According to r²SCAN+rVV10, ZrO<sub>2</sub> in the tetragonal P42/nmc phase with 6.25% titanium substitution on the cation sublattice (in-plane cell vectors of the polar phase's (111) plane scaled by +2% biaxial strain, own orientation of lowest energy, one special quasi-random Zr<sub>30</sub>Ti<sub>2</sub>O<sub>64</sub> cell) (remark: this method missed its lab check) has a film energy relative to the polar orthorhombic phase (Pca2_1) film of 4.8 meV per formula unit.